First-principles data

| Formula | Symmetry | Functional | Remark | Result |
|---|---|---|---|---|
| trigonal HfZrPtTe₆ | P3m1 | HSE06 | - | theoretical band gap Eg 0.0 eV |
| tetragonal Zr₄HfC₄ | I4/m | r²SCAN+SOC | doubtful: it includes the strain energy of another functional's geometry | enthalpy of formation -1.0 eV per atom |